Computed values

We ran DFT-r2SCAN on a (100)-oriented surface of ErMn₂Si₂ (erbium manganese silicide) in No. 139 (slab thickness = 3.8 Å) and found that its spin polarisation near the Fermi level is -28.90 % and its largest local spin magnetic moment μ_spin is 3.274 μ_B.

We ran DFT-HSE06 on the (11-20) surface of RhPtCu2 in R3m (4.0 Å film) and found that its theoretical energy band gap is 0.00 eV.

When lead substituting for indium in Ni₂Au₂In intermetallic in No. 15 (substitution level 1/6) is calculated with WC (remark: doubtful: it includes the strain energy of another functional's geometry), the substitutional energy is 0.96 eV.

We ran optB88-vdW on a neutral missing iridium atom in IrPTe in No. 198 (24-atom supercell, referenced to the pure elements) (remark: doubtful: it includes the strain energy of another functional's geometry) and found that its defect formation energy is 3.60 eV.

We ran DFT-r2SCAN on a neutral iridium antisite on the aluminum site (5-fold site) in LaIr₂Al₃ intermetallic in No. 63 (24-atom supercell, referenced to the pure elements) and found that its defect formation energy is 1.40 eV.

When indium substituting for tin in ordered CdSnP₀.₅Sb₁.₅ in No. 5 (substitution level 1/8) is calculated with DFT-HSE06, the theoretical largest Eg near the Fermi energy is 0.279 eV and the theoretical E_gap (HOMO-LUMO) is 0.000 eV.

When GaAl₅P₄As₂ in No. 156 is calculated with PET-OMat-S (machine-learned potential), the elastic constant C44 is 39.12 GPa, the Poisson's ratio (Voigt–Reuss–Hill average) is 0.254 and the empirically estimated Vickers hardness is 6.706 GPa.

When a (112̄0)-oriented GaBN₂ surface in No. 156 (slab thickness = 5.7 Å) is calculated with DFT-PBEsol, the EA is 3.28 eV.

We ran MACE-MPA-0 (machine-learned potential) on mercury substituting for copper in Rb₂Cu₂TiS₄ (rubidium copper titanium sulfide) in No. 132 (substitution level 1/8) and found that its substitutional energy is 1.20 eV.

We ran DFT-HSE06 on indium substituting for zinc (next to 4 Al and 8 Pt) in Pt₄Zn₃Al intermetallic in No. 12 (substitution level 1/12) (remark: doubtful) and found that its average DOS within approximately ±0.4 eV of the Fermi level is 0.139 states/eV per atom.

We ran WC on zirconium substituting for titanium in TiTaCr₄ intermetallic in No. 216 (substitution level 1/4) and found that its average DOS within approximately ±0.4 eV of the Fermi level is 0.798 states/eV per atom.

We ran vdW-DF2 on antimony substituting for selenium in BaYAgS₂Se in No. 63 (substitution level 1/6) (remark: doubtful: it includes the strain energy of another functional's geometry) and found that its substitutional energy is 2.97 eV.